DFT results

Within r2SCAN, orthorhombic CuAsSe2 (space group Pna21) is found to have a hole mass (along a) of 0.72 m_e, a hole mass (along b) of 1.2 m_e and a hole mass (along c) of 1.2 m_e.
Within r2SCAN, monoclinic CdP2O6 (space group C2/c) is found to have a hole mass (along c) of 2.2 m_e, a hole mass (along b) of 2.5 m_e and a hole mass (normal to the bc plane) of 16 m_e.
Cs2CeYSe4 (space group P-3m1) was studied in r²SCAN+rVV10, where its hole mass (in the ab plane) equals 26 m_e.
LiZn2F5 (space group Cmcm) was studied in r2SCAN, where its hole mass (along c) equals 1.8 m_e and its hole mass (along a) equals 2.7 m_e.
monoclinic ZnNaKO2 (space group C2/c) was studied in r2SCAN, where its hole mass (at 19° from c) equals 2.8 m_e, its hole mass (along b) equals 3.9 m_e and its hole mass (at 19° from the normal to the bc plane) equals 6.1 m_e.
kosnarite (KZr2P3O12) was studied in r2SCAN, where its hole mass (in the ab plane) equals 1.8 m_e and its hole mass (along c) equals 6.0 m_e.
Within r2SCAN, orthorhombic PtK3HS2O6Cl2 (space group Cmc21) is found to have a hole mass (along c) of 8.1 m_e.
triclinic V2OF5 (space group P1) was studied in r²SCAN+U, where its hole mass (at 2° from b) equals 5.5 m_e and its hole mass (at 5° from a) equals 23 m_e.
Within r²SCAN+U+rVV10, triclinic NH4Fe(SO4)2·2H2O (space group P1) is found to have a hole mass (at 3° from [1−1−1]) of 4.4 m_e, a hole mass (at 25° from the normal to the bc plane) of 15 m_e and a hole mass (at 16° from [1−11]) of 37 m_e.
monoclinic OsCuBr6 (space group C2/m) was studied in r²SCAN+rVV10, where its hole mass (along c) equals 1.9 m_e, its hole mass (along b) equals 4.1 m_e and its hole mass (normal to the bc plane) equals 7.6 m_e.
rhombohedral InHoTl2I6 (space group R3) was studied in r²SCAN+rVV10, where its hole mass (in the ab plane) equals 0.66 m_e and its hole mass (along c) equals 2.4 m_e.
Within r²SCAN+rVV10, orthorhombic Ba3OTe2 (space group Pnma) is found to have a hole mass (along b) of 0.39 m_e, a hole mass (along a) of 2.6 m_e and a hole mass (along c) of 2.8 m_e.